Calculated properties

1. Ti$_4$Zr$_{12}$MgBa$_{15}$O$_{48}$(010) surface (Cm): r²SCAN surface energy per unit area 1.7 J/m^2
2. VGa$_2$O$_4$(110) surface (Imma): r²SCAN surface energy per unit area 0.9 J/m^2
3. Cd$_3$O$_2$S(310) surface (Cmc2$_1$): r²SCAN surface energy per unit area 0.7 J/m^2
4. Au4Sb2O5 (Pnna), (102) surface: r²SCAN surface energy per unit area 0.4 J/m^2